As-doped 4H-SiC (P6₃mc, 1.0×10²¹ cm⁻³, 2.08% of C sites substituted) (periodic array of neutral dopants, site beside 4 Si (hexagonal), at the undoped r2SCAN lattice, site symmetry 3m, no spin-orbit coupling) was studied in TASK on r2SCAN geometries (remark: the same calculation in HSE06 missed its lab check; another form is close in energy, and other methods may prefer it), where its theoretical change in the band gap on doping (between the host-like band edges) equals -0.140 eV.
Si (Fd-3m) with Al on 3.12% of the Si sites (1.5×10²¹ cm⁻³) (periodic array of neutral dopants, at the undoped r2SCAN lattice, no spin-orbit coupling) was studied in DFT (r2SCAN) (remark: the same calculation in HSE06 missed its lab check), where its theoretical change in the band gap on doping (between the host-like band edges) equals -0.098 eV.
Zn-site-doped ZnO (P63mc, [Sr]/([Sr]+[Zn]) = 2.78%, N_Sr = 1.2×10²¹ cm⁻³) (periodic array of neutral dopants, at the undoped r2SCAN lattice, no spin-orbit coupling) was studied in TASK on r2SCAN geometries (remark: the same calculation in HSE06 missed its lab check), where its theoretical change in the band gap on doping (between the host-like band edges) equals 0.075 eV.
Al-doped 4H-SiC (P6₃mc, 1.0×10²¹ cm⁻³, 2.08% of Si sites substituted) (periodic array of neutral dopants, site beside 4 C (hexagonal), at the undoped r2SCAN lattice, site symmetry 3m, no spin-orbit coupling) was studied in LAK on r2SCAN geometries (remark: the same calculation in HSE06 missed its lab check; another form is close in energy, and other methods may prefer it), where its theoretical change in the band gap on doping (between the host-like band edges) equals -0.011 eV.
Within LAK on r2SCAN+rVV10 geometries, 2H-MoSe2 (P63/mmc) with 12.5% of the Mo atoms replaced by V (2.0×10²¹ cm⁻³) (bulk layered crystal, periodic array of neutral dopants, at the undoped r2SCAN+rVV10 lattice, no spin-orbit coupling) (remark: the same calculation in HSE06 missed its lab check) is found to have a theoretical change in the band gap on doping (between the host-like band edges) of -0.131 eV.
Be-doped GaAs (F-43m, 6.9×10²⁰ cm⁻³, 3.12% of Ga sites substituted) (periodic array of neutral dopants, at the undoped r2SCAN lattice, no spin-orbit coupling) was studied in HSE06 on r2SCAN geometries (remark: this method missed its lab check), where its theoretical change in the band gap on doping (between the host-like band edges) equals 0.002 eV.
Ge-doped InAs (F-43m, 2.8×10²⁰ cm⁻³, 1.56% of As sites substituted) (periodic array of neutral dopants, at the undoped r2SCAN+rVV10 lattice, no spin-orbit coupling) was studied in DFT (r2SCAN) (remark: the same calculation in HSE06 missed its lab check), where its theoretical change in the band gap on doping (between the host-like band edges) equals -0.035 eV.